First-principles data

S substituting for Ti at the coincidence interface of C54 TiSi2(001) with Ta-terminated WC-type TaN(0001), a single solute atom per 1.38 nm², 7:19 in-plane cell ratio, misoriented by 4.2°, TaN strained -1.2%/-1.8%, shortest axis taken as a and longest as c by DFT (r2SCAN) (remark: this method missed its lab check; an idealized interface, with no sites tried inside the TaN; the host has moments that may be an artifact; the conductor would break within itself first) → Rice-Wang change in the work of separation per solute atom (negative if embrittling) (solute on the TiSi2 fracture surface) -2.31 eV, change in the work of separation per area (solute on the TiSi2 fracture surface) -0.27 J/m²